crystal & system & theory & remark & result \\
\hline
amorphous SiO$_2$ surface with an OH density of 4.1 nm⁻² & tricarbonyl(trimethylenemethane)ruthenium adsorbed on a full inhibitor layer of (dimethylamino)dimethyl(3,3,3-trifluoropropyl)silane (bound by SiMe2(C2H4CF3)(NMe2) + H* → SiC5H10F3* + C2H7N; 2.1 per nm²), surface cell area 1.45 nm², p = 10 Pa & transition-state theory on rev-vdW-DF2//r²SCAN+rVV10 & not checked against measurements; one patch of a glass that a learned potential made; the slab has a lower form; with estimated vibrations & log10 of the equilibrium fractional coverage by the intact molecule at 250 °C, ignoring reactions -9.3 \\
amorphous HfO$_2$ surface with an OH density of 6.7 nm⁻² & MoO2Cl2 adsorbed on a full inhibitor layer of bis(dimethylamino)dimethylsilane (bound by SiMe2(NMe2)2 + H* → SiC4H12N* + C2H7N; 1.7 per nm²), 1.19 nm² surface unit cell & r²SCAN+rVV10 & one patch of a glass that a learned potential made & closest Mo···O contact, Mo of the molecule to O of the surface 2.05 Å; closest O···Hf contact, O of the molecule to Hf of the surface 2.22 Å; h(Mo) of the precursor above the uppermost heavy atom of the unperturbed layer -3.1 Å; Bader net charge of the adsorbate -0.25 e \\
bare TiN(100) & reaction Mo(cht)(CO)3 → C10H7MoO3* + H* (by C-H scission, on the surface's metal atoms; Mo(cht)(CO)3 = tricarbonyl(cycloheptatriene)molybdenum) at a full inhibitor layer of ethanol (bound by EtOH → C2H5O* + ½ H2; 6.7 per nm²), 1.78 nm² cell, gas at 10 Pa & transition-state theory on r²SCAN+rVV10 & not checked against measurements; from a constrained structure, not a true saddle; its electronic state is in doubt; other bonds change too; the final products' energy is unknown; with estimated vibrations & log10 of the net rate per site in s⁻¹ at 150 °C, ignoring competing reactions -31.8; log10 of the net rate per site in s⁻¹ at 250 °C, ignoring competing reactions -26.3; log10 of the net rate per site in s⁻¹ at 350 °C, ignoring competing reactions -22.6 \\
clean (111) facet of Cu & reaction [C3H7O]* + HfCp(NMe2)3 → NMe2* + [C3H7O]Hf(C5H5)(NMe2)2 (HfCp(NMe2)3 = (cyclopentadienyl)tris(dimethylamido)hafnium) at a full inhibitor layer of isopropanol (bound by iPrOH → C3H7O* + ½ H2; 3.4 per nm²), less one molecule per cell,, surface cell area 1.48 nm², p = 10 Pa & transition-state theory on optB88-vdW//r²SCAN+rVV10 & not checked against measurements; a lower path may exist; with estimated vibrations & log10 of the net rate per site in s⁻¹ at 150 °C, ignoring competing reactions -11.3; log10 of the net rate per site in s⁻¹ at 250 °C, ignoring competing reactions -10.1; log10 of the net rate per site in s⁻¹ at 350 °C, ignoring competing reactions -9.4 \\
clean (110) facet of W & reaction C5H14NSi* → CH2* + C4H12NSi* at a full inhibitor layer of (dimethylamino)trimethylsilane (bound by SiMe3(NMe2) → SiC5H14N* + ½ H2; 2.0 per nm²), 1.48 nm² surface unit cell & transition-state theory on optB88-vdW//r²SCAN+rVV10 & r2SCAN+rVV10 missed its lab check on layers' densities and losses; the products may lie far above their lowest places; with estimated vibrations & log10 of the rate constant of the reverse reaction in s⁻¹ at 250 °C 9.7 \\
a-Ta$_2$O$_5$ (4.7 OH nm⁻²) bearing Mo(cht)(CO)$_2$* from Mo(cht)(CO)$_3$ → Mo(cht)(CO)$_2$* + CO & reaction Mo(cht)(CO)2* + H2 → MoH(CO)2(cht·H)* (with further changes of bonds), 1.27 nm² surface unit cell & optB88-vdW//r²SCAN+rVV10 & not checked against measurements; one patch of a glass that a learned potential made; other bonds change too; the slab has a lower form & reaction energy from the separated reactants to the adsorbed products 0.54 eV \\
clean (0001) facet of Ru & tris(tert-butoxy)(hydroxy)silane adsorbed on a full inhibitor layer of butanethiol (bound by BuSH → C4H9S* + ½ H2; 5.7 per nm²), less one molecule per cell,, surface cell area 1.57 nm², p = 10 Pa & transition-state theory on r²SCAN+rVV10 & not checked against measurements; with estimated vibrations & log10 of the equilibrium fractional coverage by the intact molecule at 250 °C, ignoring reactions -9.6 \\
Si(100)-(2×1):H with one H per dimer atom & H2 adsorbed on a full inhibitor layer of butylphosphonic acid (bound by BuPO3H2 + H* → PC4H10O3* + H2; 5.1 per nm²), surface cell area 1.18 nm², p = 10 Pa & transition-state theory on optB88-vdW//r²SCAN+rVV10 & r2SCAN+rVV10 missed its lab check on layers' densities and losses & log10 of the equilibrium fractional coverage by the intact molecule at 250 °C, ignoring reactions -6.8 \\
amorphous MoO$_3$ with 4.1 OH/nm² (model of the native oxide on Mo) & MoO2Cl2 adsorbed on a full inhibitor layer of bis(dimethylamino)dimethylsilane (bound by SiMe2(NMe2)2 + H* → SiC4H12N* + C2H7N; 2.0 per nm²), 1.46 nm² surface unit cell & HSE06-D3(BJ)//r²SCAN+rVV10 & not checked against measurements; one patch of a glass that a learned potential made & adsorption energy of the intact molecule, negative when bound -0.76 eV \\
amorphous Al$_2$O$_3$ surface with an OH density of 7.2 nm⁻² & reaction O-H* + MoO2(acac)2 → O-MoO2(acac)* + Hacac (MoO2(acac)2 = bis(acetylacetonato)dioxomolybdenum) at a full inhibitor layer of acetic acid (bound by AcOH + OH* → C2H3O2* + H2O; 5.4 per nm²), surface cell area 1.11 nm², p = 10 Pa & transition-state theory on HSE06-D3(BJ)//r²SCAN+rVV10 & not checked against measurements; crowded by its periodic images; one patch of a glass that a learned potential made; the inhibitors move aside, over an unknown barrier; the reference layer relaxed to a lower form; the slab has a lower form; with estimated vibrations & Arrhenius activation energy of the reaction from the adsorbed state at 250 °C 2.76 eV; common logarithm of the forward reaction rate coefficient (per second, from the adsorbed state) at 250 °C -16.4 \\
amorphous WO$_3$, OH coverage 4.1 nm⁻² (native WOx model) & reaction O-H* + Ru(EtCp)2 → O-Ru(EtCp)* + EtCpH (Ru(EtCp)2 = bis(ethylcyclopentadienyl)ruthenium) at a full inhibitor layer of 3-hexyne (bound by hexyne + H* → C6H11*; 2.7 per nm²), less one molecule per cell,, 1.46 nm² surface unit cell & rev-vdW-DF2//r²SCAN+rVV10 & not checked against measurements; from a constrained structure, not a true saddle; one patch of a glass that a learned potential made & E$_{TS}$ − E(separated reactants) 1.23 eV; E$_a$ from the adsorbed state 2.08 eV; shift of the transition-state energy by the inhibitor, inhibited less uninhibited surface, each at its best site 1.23 eV \\
Si$_{0.5}$Ge$_{0.5}$(100) with OH on each dimer's Si and H on its Ge, on alternate sides of the row & reaction O-H* + MoCl5 → O-MoCl4* + HCl, surface cell area 1.22 nm², p = 10 Pa & transition-state theory on r²SCAN+rVV10 & not checked against measurements; one random arrangement of the alloy & Arrhenius-form activation energy for release of the gaseous product from the surface at 250 °C 0.28 eV; log10 A (s⁻¹) for desorption of the gaseous product at 250 °C 15.5; log10(k$_{des}$/s⁻¹) of the gaseous product at 250 °C 12.9 \\